First-principles data

The band of the O-H stretch of hydrogen-bonded OH bonded to Si (the 3rd highest in wavenumber of 3 such; one mode per cell) at the reacting site after the step O-H* + Si(nPr)(OMe)3 → O-Si(OMe)3* + C3H8 on Q³ α-cristobalite SiO2(101) surface (4.9 SiOH nm⁻²) (1.6 nm² surface cell) was studied in GGA-PBEsol (remark: not checked against measurements; the product may have lower forms), where its IR band intensity per simulation cell (electric field along the surface normal) equals 330 km/mol.